First-principles data

Calculations on YMg3Ir [P21/m] with r2SCAN yield an unscreened Drude ħω_p of 3.99 eV, a lowest bare plasma energy over all polarisations of 3.54 eV, an energy of the lowest plasmon mode of 10.41 eV, a plasmonic figure of merit −ε′/ε″ at 633 nm of 0.50, a solar absorptivity of the opaque material of 35 % and a visible light transmittance of a 10 nm film of 30 %.
Calculations on Ti$_2$Mo$_3$Si$_4$ [P2$_1$/c, no. 14] with r2SCAN yield an unscreened Drude ħω_p of 2.96 eV, an energy of the lowest plasmon mode of 20.60 eV, a plasmonic figure of merit −ε′/ε″ at 633 nm of 0.01, a solar absorptivity of the opaque material of 42 %, a visible light transmittance of a 10 nm film of 29 % and a bandwidth of hyperbolic dispersion of 0.00 eV.
With r2SCAN, we obtain for DyNi3Al9 [R32] an unscreened Drude ħω_p of 3.41 eV, a lowest bare plasma energy over all polarisations of 3.21 eV, an energy of the lowest plasmon mode of 16.30 eV, a solar absorptivity of the opaque material of 48 %, a visible light transmittance of a 10 nm film of 18 % and a bandwidth of hyperbolic dispersion of 0.00 eV.
Calculations on W$_2$AlGe$_3$ [P4mm, no. 99] with r2SCAN yield an unscreened Drude ħω_p of 3.61 eV, a lowest bare plasma energy over all polarisations of 2.45 eV, an energy of the lowest plasmon mode of 20.52 eV, a solar absorptivity of the opaque material of 52 %, a visible light transmittance of a 10 nm film of 20 % and a bandwidth of hyperbolic dispersion of 0.00 eV.
Calculations on Sc$_3$Mg$_{12}$Zr [P4/mmm, no. 123] with r2SCAN yield an unscreened Drude ħω_p of 3.76 eV, a lowest bare plasma energy over all polarisations of 3.38 eV, an energy of the lowest plasmon mode of 11.79 eV, a plasmonic figure of merit −ε′/ε″ at 633 nm of 0.25, a solar absorptivity of the opaque material of 38 % and a visible light transmittance of a 10 nm film of 28 %.
Calculations on Ti$_2$PdAuAl$_2$ [P$\bar{6}$m2, no. 187] with r2SCAN yield an unscreened Drude ħω_p of 3.74 eV, a lowest bare plasma energy over all polarisations of 3.10 eV, an energy of the lowest plasmon mode of 15.63 eV, a plasmonic figure of merit −ε′/ε″ at 633 nm of 0.04, a solar absorptivity of the opaque material of 45 % and a visible light transmittance of a 10 nm film of 27 %.
With r2SCAN, we obtain for MgTi3N [Pm-3m] an unscreened Drude ħω_p of 3.25 eV, an energy of the lowest plasmon mode of 14.56 eV, a solar absorptivity of the opaque material of 46 %, a visible light transmittance of a 10 nm film of 23 % and a ⟨ε$_2$^inter⟩ (800–2500 nm) of 28.
Calculations on Hf$_3$Al$_3$C$_5$ [P6$_3$/mmc, no. 194] with r2SCAN yield an unscreened Drude ħω_p of 3.64 eV, a lowest bare plasma energy over all polarisations of 0.55 eV, an energy of the lowest plasmon mode of 1.20 eV, an onset of interband transitions of 1.41 eV, an extent of the optically clear region above the plasmon energy of 0.21 eV and a solar absorptivity of the opaque material of 59 %.
With r2SCAN, we obtain for Y$_2$PdPt$_4$Al$_3$ [P$\bar{4}$m2, no. 115] an unscreened Drude ħω_p of 4.14 eV, a lowest bare plasma energy over all polarisations of 3.20 eV, an energy of the lowest plasmon mode of 13.64 eV, a plasmonic figure of merit −ε′/ε″ at 633 nm of 0.30, a solar absorptivity of the opaque material of 38 % and a visible light transmittance of a 10 nm film of 32 %.
With r2SCAN, we obtain for La6CoIr2Au [R3] an unscreened Drude ħω_p of 2.00 eV, an energy of the lowest plasmon mode of 11.08 eV, a plasmonic figure of merit −ε′/ε″ at 633 nm of 0.09, a solar absorptivity of the opaque material of 45 %, a visible light transmittance of a 10 nm film of 29 % and a bandwidth of hyperbolic dispersion of 0.00 eV.
Calculations on Mn$_3$Rh$_4$Sb [I4/mmm, no. 139] with r2SCAN yield an unscreened Drude ħω_p of 3.44 eV, a lowest bare plasma energy over all polarisations of 3.30 eV, an energy of the lowest plasmon mode of 18.16 eV, a solar absorptivity of the opaque material of 47 %, a visible light transmittance of a 10 nm film of 25 % and a bandwidth of hyperbolic dispersion of 0.00 eV.
Calculations on Mg$_3$Ag$_4$Al$_4$ [Immm, no. 71] with r2SCAN yield an unscreened Drude ħω_p of 5.73 eV, a lowest bare plasma energy over all polarisations of 5.25 eV, an energy of the lowest plasmon mode of 11.39 eV, a plasmonic figure of merit −ε′/ε″ at 633 nm of 0.99, a solar absorptivity of the opaque material of 25 % and a visible light transmittance of a 10 nm film of 21 %.
With r2SCAN, we obtain for LaIn$_5$ [Immm, no. 71] an unscreened Drude ħω_p of 5.55 eV, a lowest bare plasma energy over all polarisations of 5.45 eV, an energy of the lowest plasmon mode of 11.62 eV, a plasmonic figure of merit −ε′/ε″ at 633 nm of 0.84, a solar absorptivity of the opaque material of 25 % and a visible light transmittance of a 10 nm film of 16 %.
Calculations on Hf$_2$VFe$_3$ [R$\bar{3}$m, no. 166] with r2SCAN yield an unscreened Drude ħω_p of 3.98 eV, an energy of the lowest plasmon mode of 19.11 eV, a solar absorptivity of the opaque material of 42 %, a visible light transmittance of a 10 nm film of 16 %, a bandwidth of hyperbolic dispersion of 0.00 eV and a ⟨ε$_2$^inter⟩ (800–2500 nm) of 29.
With r2SCAN, we obtain for Cu$_5$Au$_2$Zn [I4/mmm, no. 139] an unscreened Drude ħω_p of 8.31 eV, a lowest bare plasma energy over all polarisations of 8.14 eV, a plasmonic figure of merit −ε′/ε″ at 633 nm of 2.5, a solar absorptivity of the opaque material of 18 %, a visible light transmittance of a 10 nm film of 44 % and a bandwidth of hyperbolic dispersion of 0.00 eV.
Calculations on Pt$_4$Cu [R$\bar{3}$m, no. 166] with r2SCAN yield an unscreened Drude ħω_p of 7.44 eV, a lowest bare plasma energy over all polarisations of 5.88 eV, a plasmonic figure of merit −ε′/ε″ at 633 nm of 0.94, a solar absorptivity of the opaque material of 22 %, a visible light transmittance of a 10 nm film of 20 % and a bandwidth of hyperbolic dispersion of 0.00 eV.
With r2SCAN, we obtain for TiMnPt2 [P4/mmm] an unscreened Drude ħω_p of 4.17 eV, a lowest bare plasma energy over all polarisations of 3.80 eV, an energy of the lowest plasmon mode of 11.39 eV, a solar absorptivity of the opaque material of 42 %, a visible light transmittance of a 10 nm film of 11 % and a bandwidth of hyperbolic dispersion of 0.00 eV.
With r2SCAN, we obtain for ScAg4 [I4/m] an unscreened Drude ħω_p of 4.42 eV, an energy of the lowest plasmon mode of 9.20 eV, a plasmonic figure of merit −ε′/ε″ at 633 nm of 0.25, a solar absorptivity of the opaque material of 42 %, a visible light transmittance of a 10 nm film of 24 % and a bandwidth of hyperbolic dispersion of 0.00 eV.
With r2SCAN, we obtain for Zr$_2$Ga [I4/mcm, no. 140] an unscreened Drude ħω_p of 4.09 eV, a lowest bare plasma energy over all polarisations of 3.61 eV, an energy of the lowest plasmon mode of 16.41 eV, a solar absorptivity of the opaque material of 43 %, a visible light transmittance of a 10 nm film of 28 % and a bandwidth of hyperbolic dispersion of 0.00 eV.
With r2SCAN, we obtain for Cr3Si-type Zr$_3$Hg an unscreened Drude ħω_p of 3.52 eV, an energy of the lowest plasmon mode of 15.71 eV, a plasmonic figure of merit −ε′/ε″ at 633 nm of 0.65, a solar absorptivity of the opaque material of 33 %, a visible light transmittance of a 10 nm film of 22 % and a ⟨ε$_2$^inter⟩ (800–2500 nm) of 61.
Calculations on YAu$_{11}$In [C2/m, no. 12] with r2SCAN yield an unscreened Drude ħω_p of 4.84 eV, a lowest bare plasma energy over all polarisations of 4.26 eV, a plasmonic figure of merit −ε′/ε″ at 633 nm of 1.0, a solar absorptivity of the opaque material of 29 %, a visible light transmittance of a 10 nm film of 35 % and a bandwidth of hyperbolic dispersion of 0.00 eV.
With r2SCAN, we obtain for MgZr$_2$Se$_4$ [P2/m, no. 10] an unscreened Drude ħω_p of 3.33 eV, a lowest bare plasma energy over all polarisations of 1.22 eV, an energy of the lowest plasmon mode of 1.61 eV, an extent of the optically clear region above the plasmon energy of 0.00 eV, a solar absorptivity of the opaque material of 62 % and a visible light transmittance of a 10 nm film of 53 %.
Calculations on La3AgN [Cmcm] with r2SCAN+rVV10 yield an unscreened Drude ħω_p of 2.75 eV, a lowest bare plasma energy over all polarisations of 2.28 eV, an energy of the lowest plasmon mode of 11.25 eV, a plasmonic figure of merit −ε′/ε″ at 633 nm of 0.52, a solar absorptivity of the opaque material of 42 % and a visible light transmittance of a 10 nm film of 40 %.
Calculations on Mo$_2$FeGaN [P4/mmm, no. 123] with r2SCAN yield an unscreened Drude ħω_p of 4.56 eV, a lowest bare plasma energy over all polarisations of 3.26 eV, an energy of the lowest plasmon mode of 14.68 eV, a solar absorptivity of the opaque material of 40 %, a visible light transmittance of a 10 nm film of 17 % and a bandwidth of hyperbolic dispersion of 0.00 eV.